Simulation summary

We ran Golden-rule ionisation rates on PBE orbitals with energies corrected to HSE06 on a 2H-AlGaN2 drift region with a thickness of 20 µm and a doping level of 4 × 10¹⁵ cm⁻³ and found that its holes' ionisation threshold is 5.57 eV. When a cubic (3C) BN layer with a thickness of 20 µm and a doping density of 2.5 × 10¹⁵ cm⁻³ is calculated with Golden-rule ionisation rates on PBE orbitals with energies corrected to HSE06, the holes' ionisation threshold is 7.93 eV. When a cubic (3C) GaN layer with a thickness of 30 µm and a doping density of 2 × 10¹⁵ cm⁻³ is calculated with Golden-rule ionisation rates on PBE orbitals with energies corrected to HSE06, the holes' ionisation threshold is 4.15 eV. When a cubic (3C) BN layer with a thickness of 3.3 µm and a doping density of 7 × 10¹⁵ cm⁻³ is calculated with Golden-rule ionisation rates on PBE orbitals with energies corrected to HSE06, the holes' ionisation threshold is 7.93 eV. When 10 µm of 3C-C, doped to 7e15 cm⁻³ is calculated with Golden-rule ionisation rates on PBE orbitals with energies corrected to HSE06, the holes' ionisation threshold is 7.74 eV. When a cubic (3C) GaN layer with a thickness of 40 µm and a doping density of 2 × 10¹⁵ cm⁻³ is calculated with Golden-rule ionisation rates on PBE orbitals with energies corrected to HSE06, the holes' ionisation threshold is 4.15 eV.